Crystal & System & Theory & Remark & O 1s binding energy (referenced to the vacuum level of the adsorbate-free surface, calibrated to one measured line) [eV] \\
\hline
hydroxylated hexagonal La2O3(0001) with a surface OH concentration of 10.0 × 10¹⁴ cm⁻² & surface O atom (bonded to H and 3 La, and to Al of the adsorbate; 0.1 Å above the adsorbate-free surface's top heavy atom) beside the adsorbed product of the step O-H* + O-AlMeCl* → (O)2AlCl* + CH4 (earlier: AlMe2Cl monomer binds at O-H and loses Me as CH4), adsorbate coverage of 0.83 per nm² & HSE06 ΔSCF on r2SCAN+rVV10 geometries & its lab check passed, but had no case like this; one of several forms of this termination; the surface is metastable, as it has a lower form; the product may have lower forms; a little less sure, as it converged slowly & 535.45 \\